Computed values

[LDA] La-Y-Sc-Tl compound LaYScTl9 [P3m1] (remark: doubtful: it includes the strain energy of another functional's geometry): energy of mixing ΔE_mix (reference states: La2ScTl9 and Y2ScTl9, both in space group P-3m1) = 1.553 meV per atom